B2GP-PLYP-D3(BJ)//ωB97X-D3(BJ) gives gaseous RhBr2⁺ (triplet, cation of: rhodium dibromide) (remark: a ground state's spin is unsure; spin-contaminated) a ΔE$_{el}$(triplet → quintet) of 0.07 eV.
PBE0-D3(BJ)//ωB97X-D3(BJ) predicts that gaseous WCp⁻ (triplet, anion of: (cyclopentadienyl)tungsten) (remark: a ground state's spin is unsure) has a ΔE$_{el}$(triplet → quintet) of 0.20 eV and an electronic energy of the septet relative to the triplet of 0.04 eV.
PBE0-D3(BJ)//ωB97X-D3(BJ) gives gaseous MoH(CO)2⁺ (triplet, cation of: dicarbonylhydridomolybdenum) (remark: a ground state's spin is unsure) a ΔE$_{el}$(triplet → quintet) of 0.19 eV.
PBE0-D3(BJ)//ωB97X-D3(BJ) predicts that gaseous Mo(CO)(CNMe) (name: carbonyl(methyl isocyanide)molybdenum) (remark: a ground state's spin is unsure) has a ΔE$_{el}$(triplet → quintet) of 0.18 eV.
r²SCAN-D4//ωB97X-D3(BJ) predicts that gaseous TaBr (name: tantalum monobromide) (remark: a ground state's spin is unsure) has a ΔE$_{el}$(triplet → quintet) of -0.28 eV.
B2GP-PLYP-D3(BJ)//ωB97X-D3(BJ) gives gaseous Co(OAc)2⁺ (triplet, cation of: bis(acetato)cobalt) (remark: an electronic state is unsure) a ΔE$_{el}$(triplet → quintet) of 0.71 eV.
PBE0-D3(BJ)//ωB97X-D3(BJ) predicts that gaseous FeS2 (name: iron disulfide) (remark: the quintet is spin-contaminated, so the true gap may differ much; a ground state's spin is unsure) has a ΔE$_{el}$(triplet → quintet) of -0.06 eV.
ωB97M-V//ωB97X-D3(BJ) predicts that gaseous OsMe⁻ (triplet, anion of: methylosmium) (remark: a ground state's spin is unsure) has a ΔE$_{el}$(triplet → quintet) of 0.11 eV.
PBE0-D3(BJ)//ωB97X-D3(BJ) predicts that gaseous FeCpCl(CO) (name: carbonylchloro(cyclopentadienyl)iron) (remark: a ground state's spin is unsure) has a ΔE$_{el}$(triplet → quintet) of 0.02 eV.
ωB97M-V//ωB97X-D3(BJ) gives gaseous Ru(O)H⁻ (triplet, anion of: hydridooxoruthenium) (remark: a ground state's spin is unsure) a ΔE$_{el}$(triplet → quintet) of 0.13 eV.
B2GP-PLYP-D3(BJ)//ωB97X-D3(BJ) gives gaseous TaH2⁻ (triplet, anion of: tantalum dihydride) (remark: a ground state's spin is unsure; spin-contaminated) a ΔE$_{el}$(triplet → quintet) of 0.08 eV.
r²SCAN-D4//ωB97X-D3(BJ) predicts that gaseous Ru(NH2)⁻ (triplet, anion of: amidoruthenium) (remark: a ground state's spin is unsure) has a ΔE$_{el}$(triplet → quintet) of 0.06 eV.
B2GP-PLYP-D3(BJ)//ωB97X-D3(BJ) gives gaseous MoCpH (name: (cyclopentadienyl)hydridomolybdenum) (remark: a ground state's spin is unsure) a ΔE$_{el}$(triplet → quintet) of 0.21 eV.
ωB97M-V//ωB97X-D3(BJ) gives gaseous RuFCl2⁺ (triplet, cation of: dichlorofluororuthenium) (remark: a ground state's spin is unsure) a ΔE$_{el}$(triplet → quintet) of 0.11 eV.
ωB97M-V//ωB97X-D3(BJ) gives gaseous Ru(OAc)⁺ (triplet, cation of: (acetato)ruthenium) a ΔE$_{el}$(triplet → quintet) of 0.38 eV.
PBE0-D3(BJ)//ωB97X-D3(BJ) gives gaseous RhCl(NH2)⁺ (triplet, cation of: amidochlororhodium) a ΔE$_{el}$(triplet → quintet) of 0.37 eV.
ωB97M-V//ωB97X-D3(BJ) predicts that gaseous Fe(C6H6) (name: (benzene)iron) (remark: spin-contaminated) has a ΔE$_{el}$(triplet → quintet) of 0.34 eV.
r²SCAN-D4//ωB97X-D3(BJ) predicts that gaseous ReO(NH2) (name: amidooxorhenium) has a ΔE$_{el}$(triplet → quintet) of 0.37 eV.
ωB97M-V//ωB97X-D3(BJ) predicts that gaseous Mo(allyl)(CO)⁻ (triplet, anion of: (allyl)(carbonyl)molybdenum) (remark: a ground state's spin is unsure) has a ΔE$_{el}$(triplet → quintet) of -0.03 eV.
ωB97M-V//ωB97X-D3(BJ) gives gaseous WF(NH2) (name: amidofluorotungsten) (remark: a ground state's spin is unsure) a ΔE$_{el}$(triplet → quintet) of 0.15 eV.
PBE0-D3(BJ)//ωB97X-D3(BJ) predicts that gaseous PdO(OH)⁺ (triplet, cation of: hydroxooxopalladium) has a ΔE$_{el}$(triplet → quintet) of 0.22 eV.
PBE0-D3(BJ)//ωB97X-D3(BJ) gives gaseous Mn(CO)2⁻ (triplet, anion of: dicarbonylmanganese) (remark: the quintet is spin-contaminated, so the true gap may differ much; a ground state's spin is unsure) a ΔE$_{el}$(triplet → quintet) of 0.00 eV.
r²SCAN-D4//ωB97X-D3(BJ) predicts that gaseous RhOBr (name: bromooxorhodium) has a ΔE$_{el}$(triplet → quintet) of 0.38 eV.
r²SCAN-D4//ωB97X-D3(BJ) predicts that gaseous RuCl2(NH2)⁺ (triplet, cation of: amidodichlororuthenium) has a ΔE$_{el}$(triplet → quintet) of 0.27 eV.